{"formula": "RuSi15N32", "sg": "R-3", "xc": "r²SCAN", "bulk elastic modulus [GPa]": 345}
{"formula": "Ga2SiTe", "sg": "I-42d", "xc": "r2SCANh", "theoretical Eg [eV]": 1.52}
{"formula": "titanium vanadium carbide Ti₅VC₆", "sg": "#12", "xc": "r²SCAN", "elongation of the crystal's equilibrium form": 1, "flatness of the crystal's equilibrium form": 1, "mean surface energy of the equilibrium morphology [J/m2]": 1.634, "formation energy of a 5 nm nanoparticle [eV/atom]": -0.761, "equilibrium morphology sphericity": 0.81}
{"formula": "zirconium germanide Zr₂Ge", "sg": "#140", "xc": "r²SCAN", "net spin moment [Bohr magnetons per atom]": 0.00}
{"formula": "zirconium selenide ZrSe₃", "sg": "#11", "experimental value": "optical gap = 1.2 eV (ZrSe3 type, optical absorption)", "xc": "QSGW", "theoretical Eg [eV]": 0.96}
{"formula": "In2Mo3O12", "sg": "Pbcn", "case": "interstitial Cu", "xc": "r²SCAN", "binding energy of a single interstitial Cu atom [eV]": -1.94, "relaxation volume of one Cu interstitial [Å³]": -8.0, "change in total cell magnetisation on addition of one copper atom [μB]": 1}
{"formula": "magnesium palladium antimonide MgPd₂Sb", "sg": "#225", "case": "(110) facet", "xc": "r2SCAN+rVV10", "surface energy [J/m2]": 1.00}
{"formula": "LiScO2", "sg": "R-3m", "case": "neutral O vacancy, O-rich", "xc": "r²SCAN", "defect formation enthalpy ΔHf [eV]": 7.30}
{"formula": "Li3Ni4Al2", "sg": "P-3m1", "xc": "r²SCAN", "volume [A^3/atom]": 11.5}
{"formula": "manganese iridium nitride MnIr₇N₁₆", "sg": "#1", "xc": "HSE06", "theoretical Eg [eV]": 0.65}
{"formula": "Ge1 Ho3 Se2", "sg": "#71", "case": "non-spin-polarized", "xc": "r2SCAN+rVV10", "ρ [g/cm³]": 8.50, "density of states at the Fermi level [per eV per atom]": 0.255}
{"formula": "zirconium nickel silicide ZrNiSi", "sg": "#62", "case": "(101) facet, non-spin-polarized", "xc": "r²SCAN", "surface energy [J/m2]": 2.08}
{"formula": "Cs2AgVS4", "sg": "Fddd", "case": "(012) surface", "xc": "r²SCAN", "surface energy [J/m2]": 0.19}
{"formula": "zeta-Mn₂N", "case": "dilute B impurity", "xc": "r²SCAN", "enthalpy of solution of B substituting for N [eV]": 0.23, "heat of solution of boron on the nitrogen sublattice at the solubility limit [eV]": 1.58, "ΔV per B-for-N substitution [Å³]": 0.4}
{"formula": "strontium titanium nitride Sr₅Ti₂N₆", "sg": "#15", "xc": "r²SCAN", "volume [A^3/atom]": 18.5}
{"formula": "strontium holmium iridium oxide Sr₂HoIrO₆", "sg": "#12", "xc": "r²SCAN", "ρ [g/cm³]": 7.64, "decomposition energy ΔEd (compound minus competing phases) [meV/atom]": -20, "density of states at the Fermi level [per eV per atom]": 0.31}
{"formula": "Nb3N", "sg": "Pnma", "xc": "r²SCAN", "theoretical Eg [eV]": 0.00}
{"formula": "intermetallic ZrNiIr", "sg": "#74", "xc": "r²SCAN", "surface energy γ of the lowest-energy face in its most stable termination [J/m2]": 2.16}
{"formula": "intermetallic NbRh", "sg": "#10", "xc": "r²SCAN", "formation energy [eV/atom]": -0.43}
{"formula": "Zr3AlC2 MAX phase", "sg": "P63/mmc", "case": "(10-11) surface", "xc": "r²SCAN", "surface energy [J/m2]": 2.06}
{"formula": "Y3HgTe2", "sg": "Immm", "xc": "r2SCAN+rVV10", "volume [A^3/atom]": 28.6}
{"formula": "zirconium thallium carbide Zr₅Tl₂C₃", "sg": "#166", "case": "(01-12) facet", "xc": "r²SCAN", "surface energy [J/m2]": 1.77}
{"formula": "Hg2OS", "sg": "I-42d", "xc": "r²SCAN", "formation energy [eV/atom]": -0.20}
{"formula": "indium molybdenum oxide InMoO₄", "sg": "#65", "case": "point defect v_O⁰", "xc": "r2SCAN with the RPA's correction", "RPA-corrected oxygen vacancy formation energy [eV]": 4.52}